{"formula": "HfTiN", "sg": "Cmmm", "case": "(010) surface, 7.5 Å film", "xc": "r²SCAN", "avg. NN distance rNN [angstrom]": 2.121, "film thickness (nucleus to nucleus) [angstrom]": 6.495, "separation of the closest pair of atoms [angstrom]": 2.089}
{"formula": "orthorhombic GaSiTi2", "sg": "Pmc2_1, No. 26", "case": "(010)-oriented surface, t_film = 10.2 Å", "xc": "GGA-PBE", "avg. NN distance rNN [angstrom]": 2.558, "film thickness (nucleus to nucleus) [angstrom]": 9.895, "separation of the closest pair of atoms [angstrom]": 2.483}